Simulation summary

PtSbSe in P2₁3, cubic, r2SCAN structure by r2SCAN + spin-orbit coupling => ⟨v_F⟩ 4.60 ×10⁵ m/s